Simulation summary

cotunnite-type CaH2 (Pnma), (100) surface, 5.9 Å film | PBE+D3 (remark: doubtful: it includes the strain energy of another functional's geometry) | surface energy 0.77 J/m2